| Compound | Space group | Method | Hole mass (harmonic mean over directions) [m_e] |
|---|---|---|---|
| C₁₈H₈O₄ | No. 14 | revTPSS | 7.796 |